First-principles data

r²SCAN gives 3C-BaCrO3 (remark: not the ground state) a K0 of 180 GPa.